Simulation summary

tetragonal NbTiZnIn (space group #99), on the lattice of HfTiZnIn
functional: r2SCAN-L
N(E) within ~0.2 eV of EF: 0.722 states/eV per atom
mean magnitude of the group velocity on the Fermi surface: 2.839 10⁵ m/s